| compound | symmetry | theory | result |
|---|---|---|---|
| LaMgNi8B2 | P6/mmm | r2SCAN meta-GGA | average volume of lanthanum atoms by Bader partitioning 19.3 Å3; average volume of magnesium atoms by Bader partitioning 5.8 Å3; average volume of nickel atoms by Bader partitioning 13.0 Å3; average volume of boron atoms by Bader partitioning 7.9 Å3 |
| C$_2$H$_{10}$Co$_2$F$_4$N$_2$O$_6$P$_2$ | C2/c | r2SCAN+rVV10 | average volume of fluorine atoms by Bader partitioning 15.6 Å3 |